1. CrGe2F6 (space group P-1), sheet, 1 layer: PBEsol+DMFT largest screened d-shell local moment in the paramagnetic phase 3.936 μB, max. d-shell μ_inst 3.960 μB
2. Ir2CuO6 (space group P42/mnm), (100) surface, 4.5-Å-thick slab: PBEsol+DMFT largest screened d-shell local moment in the paramagnetic phase 0.442 μB, max. d-shell μ_inst 0.949 μB, quasiparticle mass enhancement 1.466
3. FeZn (space group P4/mmm), (110) surface, 7.1 Å film: PBEsol+DMFT largest screened d-shell local moment in the paramagnetic phase 2.297 μB, max. d-shell μ_inst 2.535 μB
4. Cr3Fe3GeAs2 (space group P-62m), (10-10) surface, 15.3-Å-thick slab: PBEsol+DMFT largest screened d-shell local moment in the paramagnetic phase 3.726 μB, max. d-shell μ_inst 3.921 μB
5. Ba2RuInO6 (space group Fm-3m): PBEsol+DMFT (remark: not the ground state) largest screened d-shell local moment in the paramagnetic phase 2.394 μB, max. d-shell μ_inst 2.703 μB
6. D019 MoCo3 (space group P63/mmc): PBEsol+DMFT largest screened d-shell local moment in the paramagnetic phase 0.250 μB, max. d-shell μ_inst 1.772 μB
7. MnFe2PtNi2 (space group P4mm), (110) surface, 3.7 Å film: PBEsol+DMFT (remark: not the ground state) largest screened d-shell local moment in the paramagnetic phase 3.974 μB, max. d-shell μ_inst 4.058 μB
8. NbRu (space group P4/mmm): PBEsol+DMFT largest screened d-shell local moment in the paramagnetic phase 0.141 μB, max. d-shell μ_inst 1.722 μB, quasiparticle mass enhancement 1.164
9. Nb2FeB2 (space group P4/mbm), neutral B vacancy, 30-atom cell: PBEsol+DMFT largest screened d-shell local moment in the paramagnetic phase 1.588 μB, max. d-shell μ_inst 2.180 μB
10. La2Co2GeSi (space group P4mm), As_Ge, 1 out of 4: PBEsol+DMFT largest screened d-shell local moment in the paramagnetic phase 0.389 μB, max. d-shell μ_inst 1.438 μB
11. CoNi2Zn (space group I4/mmm): PBEsol+DMFT largest screened d-shell local moment in the paramagnetic phase 1.149 μB, max. d-shell μ_inst 1.645 μB
12. Cr2NbMoN4 (space group P3m1): PBEsol+DMFT largest screened d-shell local moment in the paramagnetic phase 0.741 μB, max. d-shell μ_inst 2.050 μB
13. layered perovskite Sr2RuO4 (space group I4/mmm), Fe substituting for Ru, 1 in 5: PBEsol+DMFT largest screened d-shell local moment in the paramagnetic phase 4.583 μB, max. d-shell μ_inst 4.625 μB
14. FeAlO4 (space group I41md): PBEsol+DMFT (remark: not the ground state) largest screened d-shell local moment in the paramagnetic phase 2.813 μB, max. d-shell μ_inst 3.080 μB
15. Ba3NbFe2O9 (space group P-3m1): PBEsol+DMFT largest screened d-shell local moment in the paramagnetic phase 4.216 μB, max. d-shell μ_inst 4.313 μB
16. Cu2MnGaSe4 (space group I-42m): PBEsol+DMFT largest screened d-shell local moment in the paramagnetic phase 4.360 μB, max. d-shell μ_inst 4.421 μB